Simulation summary

When MgNbOsGa [F-43m] is calculated with DFT (PBEsol), the theoretical largest energy gap near the Fermi level is 0.351 eV and the theoretical HOMO-LUMO energy gap ΔEHL is 0.351 eV.
We ran HISS on a Te_I center in BeZnI4 [No. 5] (1 in 24) (remark: doubtful) and found that its theoretical largest energy gap near the Fermi level is 2.190 eV.
When Sr2FeAsO6 [No. 87] is calculated with r²SCANh (remark: not the ground state), the theoretical largest energy gap near the Fermi level is 2.459 eV, the theoretical HOMO-LUMO energy gap ΔEHL is 2.459 eV and the maximum atom-resolved spin moment is 4.116 Bohr magnetons.
When a neutral Sc vacancy in a sheet of ScInS3 (20-atom cell) is calculated with DFT (r2SCAN) (remark: doubtful: the cell, or its vacuum, may be too small for this result), the theoretical largest energy gap near the Fermi level is 1.200 eV and the theoretical HOMO-LUMO energy gap ΔEHL is 0.846 eV.